Simulation summary

formula	space group	theory	remark	result
C13H24N2O	P2/c	r²SCAN	-	r2SCAN band gap without spin-orbit coupling 5.22 eV
CeAsS	Pnma	r²SCAN	-	principal component of the electric field gradient at the arsenic site -30.4 ×10²¹ V/m²; arsenic electric field gradient (EFG) asymmetry parameter 0.29; magnitude of e²qQ/h at the As site 229 MHz; highest As NQR frequency 116 MHz; principal component of the electric field gradient at the sulfur site -1.60 ×10²¹ V/m²; sulfur electric field gradient (EFG) asymmetry parameter 0.35
CrFe5Al6	Cmmm	r²SCAN	metallic, and in good metals electrons carry most of the heat	Pugh's ratio B/G 1.88; longitudinal acoustic velocity 6.25 km/s; sound velocity vT (shear mode) 3.48 km/s; mean acoustic wave velocity 3.88 km/s; Debye temperature TD 491 K; minimum phonon thermal conductivity 1.3 W m⁻¹ K⁻¹
Sr2NiCuP2	P-6m2	r²SCAN	-	shear modulus 48.1 GPa; Young's modulus of elasticity 120 GPa; Poisson ratio (ν) 0.25; mass density 4.91 g/cm³; bulk modulus (K) 77.3 GPa; elastic anisotropy (universal index) 0.11